Calculations on BAlAsSb in R3m with HSE06@PBE yield a theoretical VBM–CBM gap of 1.26 eV. With GGA-PBEsol, we obtain for Bi2O2Se in I4/mmm a theoretical VBM–CBM gap of 0.43 eV.